Simulation summary

| formula | space group | case | functional | energy of formation [eV per atom] |
|---|---|---|---|---|
| B₂CRe₂Th | Immm | nonmagnetic calculation | r²SCAN | -0.33 |